According to ωB97M-V/C-PCM//B3LYP-D4, aqueous-phase scission of the silicon–germanium bond in Si(GeH3)(OH)2-GeH3 (a molecular model for SiGe) by the F⁻ ion (microsolvated by 2 extra waters, 1 mol/L etchant, associative route) (remark: this method missed its lab check) has a ΔG(separated reactants → reactant complex) at 25 °C of -2.2 kJ mol⁻¹, an activation free energy from the separated reactants to the first transition state (Si–F bond formation) at 25 °C of 14.2 kJ mol⁻¹, a Gibbs free energy at 25 °C of adduct intermediate Int1 referenced to the infinitely separated reactants of -4.2 kJ mol⁻¹, a free energy of the second transition state (Si–Ge bond breaking) relative to the isolated reactants at 25 °C of -1.3 kJ mol⁻¹, a relative free energy of the bond-cleaved second intermediate bearing a new group on its center (25 °C, sum of isolated reactants set to zero) of -21.1 kJ mol⁻¹ and a ΔG(separated reactants → H-transfer TS3) at 25 °C of -13.3 kJ mol⁻¹. At the r²SCAN level, vacancy-assisted La migration in tetragonal MoSi2 [I4/mmm, No. 139] (substitutional on the Si site, paired with V_Si) (remark: not checked against measurements; activation energies built on it missed their lab check) shows a migration barrier within the (001) plane of 1.94 eV, an upper bound on the migration barrier for three-dimensional diffusion of 3.06 eV and a peak energy of the highest impurity–vacancy exchange step, measured from the most strongly bound impurity–vacancy pair of 0.12 eV. According to r2SCAN on r2SCAN+rVV10 geometries, a C atom (in C3NiO3; bonded to O and Ni; one of 3 alike) of the adsorbed product of the step Ni(CO)4 → Ni(CO)3* + CO on α-cristobalite SiO2(101) with 4.9 single silanols per nm² (coverage 0.61 per nm²) (remark: the product may have lower forms; less sure, as electrons probably drifted into a level that the hole pulls down) has a q_Bader(C) with the core hole (hole charge included) of 0.47 e and an adsorbate Bader electron gain in the core-hole state (overstates charge transfer) of 0.10. According to DD-r2SCAN, substitutional Li on the Al site in alpha-Al2O3 [R-3c, No. 167] (total spin moment of 1 μB in the -1 charge state and 0 μB in the -2 charge state) has an ε(-/2-) − E_v of 2.53 eV and an E_c − ε(-/2-) of 7.62 eV.